Computed values

Q: What does evGW0@r2SCAN give for MgAs2P2 (P21/c)?
A: The onset of strong absorption (10 per μm) is 2.360 eV, the reflectance at 589 nm is 32.28 %, the refractive index at 589 nm is 3.615, the extinction coefficient at 589 nm is 0.236, the refractive index at 193 nm is 2.206 and the extinction coefficient at 193 nm is 2.666.